Q: What does PET-OMat-S (machine-learned potential) give for CuAu-ordered Ga$_{0.5}$Al$_{0.5}$N (-2% uniaxial strain along [001])?
A: The E$_{strain}$ is 2.449 meV per atom and the applied uniaxial stress (σ > 0 for tension) is -3.450 GPa.

Task: estimate the optB88-vdW result for AgInAsCl [I2$_1$2$_1$2$_1$, orthorhombic] (+1% biaxial strain in the (001) plane).
Answer: E$_{strain}$ 0.599 meV per atom and ⟨σ$_∥$⟩ (tension positive) 0.333 GPa